Calculated properties

Calculations on a neutral Al-on-Hf antisite (AlHf) (next to 3 Al, 12 Mn and 1 Nb) in AlMn8NbHf2 [P3m1] (36-atom cell, from the pure elements) with DFT-PBEsol yield a defect formation energy of 0.53 eV. Calculations on Ta substituting for Nb (site 2 of 2) in Nb2MoSe4Te2 [P3m1] (12.5% Ta) with DFT-HSE06 (remark: doubtful: the cells may differ in a second way, such as a distortion that only some of them made, so their differences needn't come from the stated change) yield a total spin moment ms of the cell of 4.443 μ_B and a maximum atom-resolved spin moment of 0.731 μ_B. Calculations on a neutral Se vacancy (site 3 of 3) in SrAg2SiSSe3 [P1] (32-atom cell, from the pure elements) with DFT-HSE06 yield a defect formation energy of 2.09 eV. Calculations on Mg substituting for Bi (next to 6 Te) in Bi2Sb4Se3Te6 [P3m1] (1 in 6) with r2SCAN+D3(BJ) yield a computed largest energy gap near the Fermi level of 0.294 eV and a computed HOMO-LUMO energy gap ΔEHL of 0.000 eV.